crystal & case & theory & remark & Bader charge on the reacting Co atom in the transition state [e] & Bader charge on the reacting C atom in the transition state [e] & Bader charge on the reacting H atom in the transition state [e] \\
\hline
bare Co(0001) & reaction Ru(EtCp)2 → C14H17Ru* + H* (by C-H scission; Ru(EtCp)2 = bis(ethylcyclopentadienyl)ruthenium) at a full inhibitor layer of (dimethylamino)trimethylsilane (bound by SiMe3(NMe2) → SiC5H14N* + ½ H2; 2.0 per nm²), 1.47 nm² cell & r2SCAN+rVV10 & the inhibitors move aside, over an unknown barrier & 0.03 & -0.28 & -0.06 \\